Computed values

clean Cu(111) vs. amorphous SiO₂ with 4.1 OH/nm², initial uptake of trimethylaluminium with no inhibitor, under 10 Pa of precursor / transition-state theory on rev-vdW-DF2//r2SCAN+rVV10 (no better than guessing on published processes) (remark: this method missed its lab check on sticking probabilities; first steps on ideal surfaces, not a film's selectivity; one patch of a glass that a learned potential made; the limits are for a further step that takes 1 s or no time; the slab has a lower form; this approach missed its lab check on selectivity; uptake on Cu(111) may be too high) / lower bound on the base-10 logarithm of the uptake rate on Cu(111) relative to SiO₂ at 150 °C: -7.6 / lower bound on the base-10 logarithm of the uptake rate on Cu(111) relative to SiO₂ at 250 °C: -7.1 / lower bound on the base-10 logarithm of the uptake rate on Cu(111) relative to SiO₂ at 350 °C: -6.6 / maximum log10 ratio of uptake rates, Cu(111) over SiO₂, at 150 °C (upper bound): 0.0 / maximum log10 ratio of uptake rates, Cu(111) over SiO₂, at 250 °C (upper bound): -0.1 / maximum log10 ratio of uptake rates, Cu(111) over SiO₂, at 350 °C (upper bound): -0.5